Task: estimate the LAK on r2SCAN geometries result for an O atom (bonded to 4 In; 3.60 Å from the defect) at an O vacancy (charge +2; the missing O was bonded to 1 In and 2 Ga; nearest metals Ga at 1.9 Å, Ga at 2.2 Å, In at 2.7 Å, Ga at 3.2 Å and Zn at 3.5 Å) in amorphous InGaZnO4 with a low mass density of 5.24 g cm⁻³ (remark: such values missed their lab check; a learned potential made the glass).
Answer: electric quadrupole coupling constant C_Q of the O-17 nucleus 0.90 MHz